Computed values

We ran ωB97X-D3(BJ) on the gas-phase abstraction MoI4 + CH3 → MoI3 + CH3I and found that its Hirshfeld charge on the Mo in the first product is 0.35 e, its C-I distance (new bond in the second product) is 2.12 Å, its C-I Mayer bond order (new bond in the second product) is 1.05 and its Hirshfeld charge on the C in the second product is -0.12 e.